- CsRbLi4BiSb [Pmm2], at 2 GPa: DFT (r2SCAN) cell volume per atom 28.7 Å^3/atom
- Ni2CuAl [I4/mmm], -1% biaxial strain in the (001) plane: DFT (LDA) DOS near EF (about ±0.2 eV) 0.341 states/eV per atom, average Fermi velocity 6.548 10⁵ m/s, strain energy Es 1.195 meV/atom, average in-plane normal stress (+ tensile, − compressive) -1.508 GPa
- SrLaAgSe3 [Cmcm]: MACE-MPA-0 (machine-learned potential) ΔEf -1.58 eV/atom
- MnP-type nickel monosilicide [Pnma], +4.5% biaxial strain in the (001) plane: BEEF-vdW DOS near EF (about ±0.2 eV) 0.265 states/eV per atom, strain energy Es 35.93 meV/atom, average in-plane normal stress (+ tensile, − compressive) 9.764 GPa